Simulation summary

Compound & System & Functional & Remark & Result \\
\hline
N_O with added H near the a-HfO$_{2}$/a-InGaZn$_{4}$O$_{7}$ interface & in the amorphous InGaZn$_{4}$O$_{7}$, 2.7 Å away from interface 1 & DFT-r2SCAN & one site in one model; a metastable level in HSE06; the glass itself may hold the carrier; the passivant doesn't stay bonded at the defect; includes a wider rearrangement of the stack; an unsure charge correction; its depth differs with its charge; the same calculation in HSE06 missed its lab check & defect level (+5/+4) above E$_{V}$ of a-InGaZn$_{4}$O$_{7}$ 1.29 eV \\
near-interfacial O_i defect in an a-Al$_{2}$O$_{3}$/a-InGaZn$_{4}$O$_{7}$ stack & 0.1 Å deep in the amorphous Al$_{2}$O$_{3}$ measured from interface #1, number of bonds: 2 to O for charge +2 e, 2 to Al and 3 to Zn for charge -2 e & TASK & one site in one model; the glass itself may hold the carrier; not converged with the cell's size; its depth differs with its charge; the same calculation in HSE06 missed its lab check & defect level (+2/0) above E$_{V}$ of a-InGaZn$_{4}$O$_{7}$ 0.10 eV \\